Crystal  System  Method  Remark  log10 k (Eyring, per bond, k in s⁻¹, 80 °C, 1 M etchant)
reaction [Ga(OH)3–NH2]⁻(aq) + OH⁻(aq) (Ga–N cleavage, cluster model of GaN in base)  3 additional explicit water molecules, 1 M etchant, hydrolysis  PBE0-D3(BJ)/SMD//B3LYP-D4  this method missed its lab check; the change with temperature is unreliable; continuum solvation is poor at so high a charge; the metal has fewer neighbors than in many solids, so may react far more easily than its film; the metal may hold too few waters; ωB97M-V's barriers on metals are below measured ones  8.3
the aqueous cleavage of the Si-O bond of Si(OH)3-OH by NH2O⁻  3 further explicit waters, etchant at 1 mol/L, associative path  DLPNO-CCSD(T)/CBS//B3LYP-D4 plus ωB97M-V/SMD solvation  this method missed its lab check; the change with temperature is unreliable  1.6
aqueous oxidation of the Si-Si bond of SiF-Si at a corner of a ten-atom cage cut from silicon and capped with H, as on a (111) face (a cluster model of silicon) by H2O2  3 additional explicit water molecules, 1 M etchant, stepwise oxidation  r²SCAN-D4/SMD//B3LYP-D4  this method missed its lab check; the change with temperature is unreliable  3.2
the aqueous cleavage of the Si-N bond of Si(OH)3-N(SiH3)2 (a cluster model of silicon nitride) by H2F3⁻  3 further explicit waters, etchant at 1 mol/L, associative path  LC-ωPBE-D3(BJ)/SMD//B3LYP-D4  this method missed its lab check; the change with temperature is unreliable; ωB97M-V's Si-N barriers are far below those from measured etch rates  2.3